Calculated properties

RuCo2Al3 (space group P4/mmm), neutral Ru vacancy, 24-atom cell by vdW-DF-cx -> D(E) averaged from about 0.4 eV below to about 0.4 eV above EF 0.469 states/eV per atom
Ti2MnIr2CuGa2 (space group P-4m2, no. 115), neutral Ir-on-Cu antisite, 32-atom cell by HSE -> D(E) averaged from about 0.4 eV below to about 0.4 eV above EF 0.233 states/eV per atom
ZrWCoSi2 (space group I-4m2, no. 119), neutral Si-site vacancy, 25-atom cell by optB88-vdW -> D(E) averaged from about 0.4 eV below to about 0.4 eV above EF 0.889 states/eV per atom, M_tot per cell 0.016 μB, maximum atom-resolved spin moment 0.003 μB
CsCl-type TiRu, Nb incorporated on the Ti sublattice, 1 in 16 by GGA-PBEsol -> D(E) averaged from about 0.4 eV below to about 0.4 eV above EF 0.350 states/eV per atom
Sc7P3 (space group P63mc, no. 186), neutral P-site vacancy, 40-atom cell by r²SCAN -> D(E) averaged from about 0.4 eV below to about 0.4 eV above EF 0.929 states/eV per atom
TiPd4Au3 (space group C2/m, no. 12), Ni incorporated on the Au sublattice (next to 4 Au and 8 Pd), 1 in 12 by HSE -> D(E) averaged from about 0.4 eV below to about 0.4 eV above EF 0.415 states/eV per atom
SrPd2Al (space group R-3m) by HSE -> D(E) averaged from about 0.4 eV below to about 0.4 eV above EF 0.373 states/eV per atom
Nb3Rh (space group Pm-3n, no. 223), Sn incorporated on the Nb sublattice, 1 in 24 by r²SCAN -> D(E) averaged from about 0.4 eV below to about 0.4 eV above EF 0.782 states/eV per atom
La8SbP3Te4 (space group R-3m, no. 166), neutral La-site vacancy (next to 2 P, 1 Sb and 3 Te), 32-atom cell by vdW-DF-cx -> D(E) averaged from about 0.4 eV below to about 0.4 eV above EF 0.370 states/eV per atom
Nb2CSe2 (space group C2/m) by r²SCAN+D3(BJ)-ATM -> D(E) averaged from about 0.4 eV below to about 0.4 eV above EF 0.242 states/eV per atom
Mn3Si4 (space group I4/mmm, no. 139), Ge incorporated on the Si sublattice (next to 8 Mn and 6 Si), 1 in 20 by GAM -> D(E) averaged from about 0.4 eV below to about 0.4 eV above EF 0.538 states/eV per atom, near-EF spin polarization -34.98 %, M_tot per cell 3.939 μB, maximum atom-resolved spin moment 0.910 μB
ordered Hf0.5Ti0.5Ir2Zn (space group P4/mmm, no. 123) by HSE (remark: doubtful) -> D(E) averaged from about 0.4 eV below to about 0.4 eV above EF 0.097 states/eV per atom
Hg2PoTe (space group P4/mmm, no. 123) by N12 -> D(E) averaged from about 0.4 eV below to about 0.4 eV above EF 0.596 states/eV per atom
AuAg2GeSe4 (space group I-4, no. 82), neutral Ag-on-Ge antisite, 32-atom cell by GGA-PBEsol (remark: doubtful: the average over energy may be far from the value at the Fermi level itself, and can even change the other way) -> D(E) averaged from about 0.4 eV below to about 0.4 eV above EF 0.523 states/eV per atom
Ca4PdAu2Ag (space group R-3m, no. 166), neutral Ag-site vacancy, 32-atom cell by r²SCAN+D3(BJ)+SOC -> D(E) averaged from about 0.4 eV below to about 0.4 eV above EF 0.547 states/eV per atom
Ta5NbAs3P3 (space group P3m1, no. 156), neutral As-site vacancy (site 2 of 3), 36-atom cell by HLE17 -> D(E) averaged from about 0.4 eV below to about 0.4 eV above EF 0.360 states/eV per atom
MoCo3Si4 (space group R3, no. 146) by r²SCAN-L -> D(E) averaged from about 0.4 eV below to about 0.4 eV above EF 0.738 states/eV per atom
TiRh3 (space group Pm-3m), Ru substituting for Ti, 1 in 8 by optB86b-vdW -> D(E) averaged from about 0.4 eV below to about 0.4 eV above EF 0.849 states/eV per atom
HfTa3N6 (space group P21/m, no. 11), S incorporated on the N sublattice (site 6 of 6), 1 in 24 by GGA-PBEsol -> D(E) averaged from about 0.4 eV below to about 0.4 eV above EF 0.230 states/eV per atom
Sr2Zn6Sn3 (space group P31m, no. 157), neutral Sr-on-Sn antisite, 33-atom cell by GGA-PBEsol -> D(E) averaged from about 0.4 eV below to about 0.4 eV above EF 0.291 states/eV per atom
Zr5Pb3O (space group P63/mcm, no. 193), neutral Zr-site vacancy (17-fold site), 36-atom cell by GGA-PBEsol -> D(E) averaged from about 0.4 eV below to about 0.4 eV above EF 0.553 states/eV per atom
Ta5Mo4 (space group P-3m1, no. 164), W incorporated on the Mo sublattice (next to 8 Ta), 1 in 16 by HISS -> D(E) averaged from about 0.4 eV below to about 0.4 eV above EF 0.641 states/eV per atom
GdCd2 (space group P6/mmm) by HSE -> D(E) averaged from about 0.4 eV below to about 0.4 eV above EF 0.531 states/eV per atom, near-EF spin polarization 18.49 %, maximum atom-resolved spin moment 7.425 μB
Hf3Ti7Ga3Sb3 (space group P-62m, no. 189) by LDA -> D(E) averaged from about 0.4 eV below to about 0.4 eV above EF 0.801 states/eV per atom
Zr2Co6B (space group Fm-3m, no. 225), Ni incorporated on the Co sublattice, 1 in 24 by GGA-PBEsol -> D(E) averaged from about 0.4 eV below to about 0.4 eV above EF 0.772 states/eV per atom, near-EF spin polarization -25.41 %, M_tot per cell 8.644 μB, maximum atom-resolved spin moment 0.538 μB
CaNi4Ga8 (space group C2/m, no. 12) by LDA -> D(E) averaged from about 0.4 eV below to about 0.4 eV above EF 0.376 states/eV per atom
Cd2Cu3Ga (space group P63/mmc, no. 194) by r²SCAN+D4 (remark: doubtful) -> D(E) averaged from about 0.4 eV below to about 0.4 eV above EF 0.184 states/eV per atom
Ti5Pt3 (space group P-4m2, no. 115) by HSE12 -> D(E) averaged from about 0.4 eV below to about 0.4 eV above EF 0.429 states/eV per atom
Ti2Ni3CuAl2 (space group P3m1, no. 156), Co incorporated on the Ni sublattice (next to 3 Al, 1 Cu, 3 Ni and 4 Ti), 1 in 12 by r²SCAN+rVV10 -> D(E) averaged from about 0.4 eV below to about 0.4 eV above EF 0.540 states/eV per atom
Ti6Ru5Ir (space group Immm), Hf substituting for Ti (next to 2 Ir and 6 Ru), 1 in 12 by HSE -> D(E) averaged from about 0.4 eV below to about 0.4 eV above EF 0.253 states/eV per atom
SbRh3 (space group Pm-3m) by OFR2 -> D(E) averaged from about 0.4 eV below to about 0.4 eV above EF 0.748 states/eV per atom
Ti2Rh5Si (space group Pbam, no. 55), neutral Rh-on-Si antisite, 32-atom cell by r²SCAN -> D(E) averaged from about 0.4 eV below to about 0.4 eV above EF 0.522 states/eV per atom